AgCd2InS4 (I-42m) / WC / theoretical smallest direct gap: 0.563 eV